DFT results

HSE06 hybrid DFT gives La on Mg's site in MgZn3Se4 in P-43m (an ordered alloy) a distance from the La atom to its nearest neighbour, Se (charge +1) of 2.81 Å and a displacement of the La atom from the lattice site (charge +1) of 0.03 Å.